Computed values

Compound; Space group; System; Functional; Remark; Ballistic conductance ratio G/G_clean (same crystallographic direction)
tantalum(III) nitride; #187; suspended (0001)-oriented film, 1.3 nm in thickness,, 9 atomic layers thick, Ta-terminated top and bottom, top side covered with 6.7 ordered H adatoms per nm², current in the [11-20] direction at 300 K; RPBE on rescaled r²SCAN geometries; "not checked against measurements; a slightly lower magnetic state may exist; for the clean film: functionals differ widely on its moments"; 0.577
copper dialuminide; #140; suspended (101)-oriented film, 1.12 nm in thickness,, atomic layers: 18, termination: Al on Cu (both surfaces), as-cut outer layer spacing: 0.34 Å, adsorbate: Cl (ordered, top surface), coverage: 4.3 atoms/nm², temperature: 300 K, current direction: [1-1-1]; PBEsol on rescaled r²SCAN geometries; "not checked against measurements; for the clean film: partly reconstructed from the ideal cut"; 0.806
titanium disilicide; #70; suspended (001)-oriented film, 1.07 nm in thickness,, lattice parameters ordered a < b < c, thickness 5 atomic layers, top face covered with an ordered layer of adsorbed chlorine at 5.1 atoms/nm², [100] transport at 300 K; PBEsol on rescaled r²SCAN geometries; "not checked against measurements; for the clean film: functionals differ widely on its moments"; 0.804
tantalum monophosphide; #109; suspended (001)-oriented film, 0.57 nm in thickness,, asymmetric slab of 4 atomic layers, ordered F adlayer (9 atoms/nm²) on the Ta-terminated top surface, 300 K, transport along the lower-conductivity in-plane <100> direction; r2SCAN meta-GGA; "not checked against measurements; for the clean film: magnetic here, unlike the bulk, perhaps spuriously; for the clean film: functionals differ widely on its moments"; 0.819
niobium monoarsenide; #109; suspended (112)-oriented film, 0.68 nm in thickness,, 6 atomic planes, asymmetric terminations, Nb-terminated upper surface with an ordered array of 3.2 N adatoms per nm², 300 K, current parallel to [11-1]; r2SCAN meta-GGA; "not checked against measurements; magnetic here, unlike the bulk, perhaps spuriously; functionals differ widely on its moments; very sensitive to the Fermi level; for the clean film: gapped, so only thermal carriers conduct and the value is very unsure"; 2.08
ruthenium monoaluminide; #221; suspended (110)-oriented film, 0.63 nm in thickness,, 3-atomic-layer slab, ordered F adsorption on the top side at a coverage of 7.9 × 10¹⁴ atoms/cm², conduction along [001] at 300 K; RPBE on rescaled r²SCAN geometries; not checked against measurements; 0.856